Computed values

* WTe2, freestanding sheet, two monolayers stacked with a 180° twist, tellurium above tungsten: PBEsol CBM depth below vacuum 3.68 eV
* ordered InGa0.5Al0.5O3 in #146: PBE ΔEf -1.93 eV per atom
* Zn2PBr in P3m1: PET-OMat-S+D3(BJ) (machine-learned potential) elastic constant C44 3.35 GPa, highest Γ-point phonon frequency of the simulation cell 352.6 1/cm
* ordered ScCd0.5Hg0.5InC2 in #115, 1:1 superlattice: PBE (remark: doubtful: the gap is so narrow that the bands may be inverted) reciprocal of the direction-averaged inverse hole effective mass 0.888 mₑ
* InGa2AlP4 in Pm: PBEsol+D3(BJ) reciprocal of the direction-averaged inverse hole effective mass 0.237 mₑ
* Ga3PAsSb in #44: PBEsol (remark: doubtful: the gap is so narrow that the bands may be inverted) conduction-band effective mass 0.03 mₑ
* ordered In0.5Ga0.5Se0.5Te0.5, freestanding sheet: r2SCAN+D3(BJ) (remark: doubtful) ionisation energy 6.11 eV
* ordered Sn0.5Si0.5 in #166: PBE cell volume per atom 27.8 Å3/atom
* V2GaP in P63/mmc: PBEsol electronic DOS in a window of about ±0.4 eV centered on the Fermi energy 0.640 states/eV per atom
* SnS2, sheet, two layers, turned 180°, S over S: LDA ionisation energy 6.86 eV
* NaLiMgGeO4 in Cm, 1 + 1 superlattice: PBEsol ΔEf -2.10 eV per atom
* NbO2F in #123: PBE (remark: doubtful) reciprocal of the direction-averaged inverse hole effective mass 1.711 mₑ